First-principles data

- NaScS$_{2}$ (P6$_{3}$/mmc, No. 194), carriers: holes: PBEsol, with HSE06's band energies hole mobility from full matrix elements, along the best axis 45 cm²/(V s), hole mobility in the basal plane, where the crystal is tetragonal, trigonal or hexagonal 45 cm²/(V s), hole mobility along c, where the crystal is tetragonal, trigonal or hexagonal 6 cm²/(V s), weighted hole mobility, the mobility times the density-of-states mass to the power 3/2 29 cm²/(V s), momentum relaxation time of holes 14 fs, size of the Seebeck coefficient with 10¹⁸ holes per cm³, by that model 440 μV/K
- Na$_{5}$BiO$_{5}$ (C2/m, No. 12): DD-r2SCANH with spin-orbit coupling excess of the least direct gap over the band gap by DD-r2SCANH 0.19 eV
- In(NO$_{3}$)$_{2}$F (C2/m, No. 12): r2SCAN+rVV10 volume 14 Å³/atom
- Ge$_{2}$S$_{3}$ (Cmcm, No. 63): r2SCAN+rVV10 calculated band gap 1.8 eV
- CuZrTaS$_{5}$ (Cmc2$_{1}$, No. 36): r2SCAN+rVV10 mean electron mass 0.58 m_e
- K$_{6}$BaP$_{8}$O$_{20}$ (P-1, No. 2): r2SCAN+rVV10 density 2.60 g/cm³, energy above competing phases 123 meV/atom, cohesive energy 5.00 eV/atom
- Na$_{4}$TeO$_{5}$ (P-1, No. 2): r2SCAN meta-GGA density 4.10 g/cm³, energy above competing phases -80 meV/atom, cohesive energy 3.78 eV/atom
- ScCoSi$_{2}$ (Cmcm, No. 63), compare: mixture: DFT (PBEsol) volume in PBEsol 14.55 Å³ per atom, formation energy in PBEsol -0.778 eV per atom